First-principles data

Task: estimate the DFT-HSE06 result for Si2CGe (P63mc).
Answer: calculated E_g 0.0 eV

Task: estimate the DFT-HSE06 result for Ge6SiC (P3m1) (+1.5% biaxial strain in the (0001) plane).
Answer: density of states within about 0.2 eV of the Fermi energy 0.064 states/eV per atom, E_strain 5.435 meV/atom and average in-plane stress (tensile positive) 2.836 GPa

Task: estimate the DFT-HSE06 result for LiTl4F5 (I4/m).
Answer: calculated smallest direct gap 3.257 eV

Q: What does DFT-PBEsol give for Ta3Mo (Cmcm) (on the lattice of V3Mo)?
A: The electron-phonon coupling parameter is 0.487 and the electron mean free path at 300 K is 9.579 nm.